| Crystal | Symmetry | Method | Electronic DOS at the Fermi energy normalised by its fuller-side mean | avg. density of states g(E) (fuller side) [per eV per atom] |
|---|---|---|---|---|
| Sr3RhSn3 | C2/m, No. 12 | r²SCAN | 0.754 | 0.69 |
| monoclinic Cu6Sn5 | - | r²SCAN | 0.883 | 0.35 |